trigonal Cd5HgSe4Te2 (P3m1); SevenNet-0 (machine-learned potential); formation energy per atom: -0.51 eV/atom
tetragonal AlO (I4/mmm); PBEsol+D3; formation energy per atom: -2.36 eV/atom
monoclinic W3Te5S (Cm); HSE06 hybrid DFT (remark: doubtful: it includes the strain energy of another functional's geometry); formation energy per atom: -0.23 eV/atom
tetragonal Mg2MoPt3 (P4/mmm); DFT (PBEsol); formation energy per atom: -0.63 eV/atom